crystal  case  method  remark  thermodynamically stable charge state for all Fermi levels in the gap of amorphous InGa3Zn2O8 [e]
Si-on-Ga substitutional defect near the amorphous HfO2/amorphous InGa3Zn2O8 heterointerface  z = 0.6 Å into a-InGa3Zn2O8 (z = 0 at interface 2), bonding neighbors: 4 O  DFT-HSE06  one site in one model; shallow levels aren't counted  1
a regular O atom (as a self-trapping site) near the interface of amorphous Al2O3 on amorphous InGa3Zn2O8  5.8 Å into the amorphous InGa3Zn2O8 from interface 1, at a site bonded to 1 Ga + 2 In  DFT-r2SCAN  one site in one model; shallow levels aren't counted  0.00